Calculated properties

formula	space group	theory	atomic volume [Å³/atom]
ZrRu2O7	#65	r²SCAN+rVV10	12.5
WBi	P-3m1	r²SCAN+rVV10	25.4
Co3TiS5	#164	r²SCAN+rVV10	15.3
ScZr8Co9Ni3Sn9	P31m	r2SCAN	17.6